Calculated properties

crystal & symmetry & theory & electronic density of states near the Fermi level (within about 0.2 eV) [states/eV per atom] \\
\hline
HfWTi3C5 & R3m & MS0 & 0.202 \\